First-principles data

[mBEEF] A15 Mo3Al, Ru substituting for Mo, sublattice concentration 1/24: DOS near EF (about ±0.4 eV) = 0.479 states/eV per atom
[DFT-HSE06] titanium trisulfide (TiS3), neutral Ti-on-S antisite defect (4-fold site) in a sheet, 32-atom supercell (remark: doubtful): CBM depth below vacuum = 5.7 eV
[DFT-r2SCAN] trigonal RbCaVCl6 (space group P312), neutral vanadium interstitial, supercell size: 27 atoms, reference: pure elements (remark: doubtful: the run may have ended in a false, metastable or unconverged electronic or spin state): ΔEf = -2.5 eV
[rMS-RPBEl] NiSnSb (space group R-3m): volume = 21 Å3/atom
[MGGAC] SrLaAgS2Te (space group Cmcm), Bi substituting for Te, 25% Bi (remark: doubtful: the k-mesh, or the interpolation on it, may be too coarse): total spin magnetic moment of the cell = 0.336 μB, highest spin moment of any atom = 0.113 μB
[r²SCAN+D3(BJ)+SOC] monoclinic Au2Cu3InSn6 (space group Cm), neutral Sn vacancy (next to 4 Au and 2 Cu), supercell size: 36 atoms, reference: pure elements (remark: doubtful: it includes the strain energy of another functional's geometry): ΔEf = 1.2 eV
[r²SCAN+rVV10] monoclinic CeRuSn(001) surface (space group C2/m), 14.4 Å thick film: work function = 4.2 eV
[TM] ZrTi2V2N5 (space group I4/mmm), (110) surface, 8.5 Å film: work function = 2.8 eV